formula; space group; theory; result
VMgLiF6; P42nm, tetragonal; r2SCAN+U; "vanadium 3d occupation number per atom 2.9; occupied V 3d band center relative to the valence band maximum -2.37 eV; fluorine 2p occupation number per atom 5.7; occupied F 2p band center relative to the valence band maximum -4.76 eV"
Ga9Co3Tm2; Cmcm, orthorhombic; DFT (r2SCAN); "gallium 4p occupation number per atom 2.2; band center ε_4p − E_F of occupied Ga states -3.82 eV"
InPt6Zr; P4/mmm, tetragonal; DFT (r2SCAN); "indium 5p occupation number per atom 2.1; band center ε_5p − E_F of occupied In states -4.77 eV"
C3H5N3O2; Pna21, orthorhombic; r2SCAN+rVV10; "nitrogen 2p occupation number per atom 3.5; occupied N 2p band center relative to the valence band maximum -6.06 eV"